* TaCo4Al5(1 0 1) surface in No. 123, 11.1 Å thick: r²SCAN mean NN distance 2.423 Å, height difference between the highest and lowest nuclei in the film 10.33 Å, minimum distance between any two atoms 2.310 Å
* Pb2CdSTe2(11-20) surface in No. 164, 6.5 Å thick: HSE06 mean NN distance 2.775 Å, height difference between the highest and lowest nuclei in the film 4.510 Å, minimum distance between any two atoms 2.611 Å
* ordered PbS0.4Se0.2Te0.4(0 1 0) surface in No. 12, 4.4 Å thick: HSE06 mean NN distance 2.811 Å, height difference between the highest and lowest nuclei in the film 2.587 Å, minimum distance between any two atoms 2.701 Å
* Sc2Zr2N3, (001) film, about 11 Å thick (on the ordered crystal's own axes), with Sn for the outermost Zr: PBEsol mean NN distance 2.183 Å, thickness t measured between outermost atomic centres 9.598 Å, nearest-neighbour distance from a substitution site to the rest of the slab 2.228 Å
* Mg5TiIr6(0 0 1) surface in No. 71, 19.5 Å thick: r²SCAN mean NN distance 2.628 Å, height difference between the highest and lowest nuclei in the film 17.92 Å, minimum distance between any two atoms 2.505 Å
* Ti3Mo2, (0001) thin film, slab thickness ca. 9 Å, Miller indices {111} in the underlying cubic lattice, Nb substitution at the outermost Ti positions: PBEsol mean NN distance 2.609 Å, thickness t measured between outermost atomic centres 7.710 Å, nearest-neighbour distance from a substitution site to the rest of the slab 2.563 Å
* Ti2Se in C2/m, (100) surface, 20.6 Å film: r²SCAN mean NN distance 2.603 Å, height difference between the highest and lowest nuclei in the film 18.41 Å, minimum distance between any two atoms 2.541 Å
* SrCuNiF6 in C2, (100) surface, 5.4 Å film: HSE06 mean NN distance 1.949 Å, height difference between the highest and lowest nuclei in the film 4.421 Å, minimum distance between any two atoms 1.829 Å
* ordered In0.75Al0.25Sb(11-20) surface in No. 156, 11.3 Å thick: HSE06 mean NN distance 2.755 Å, height difference between the highest and lowest nuclei in the film 9.765 Å, minimum distance between any two atoms 2.625 Å
* LaAs2 in P21/c, (001) surface, 20.3 Å film: HSE06 mean NN distance 2.666 Å, height difference between the highest and lowest nuclei in the film 18.62 Å, minimum distance between any two atoms 2.470 Å
* Mo3Cr(1 1 0) surface in No. 123, 8.7 Å thick: r²SCAN mean NN distance 2.549 Å, height difference between the highest and lowest nuclei in the film 6.521 Å, minimum distance between any two atoms 2.446 Å
* Ta4CN3(11-20) surface in No. 187, 7.4 Å thick: r²SCAN mean NN distance 2.129 Å, height difference between the highest and lowest nuclei in the film 5.749 Å, minimum distance between any two atoms 2.028 Å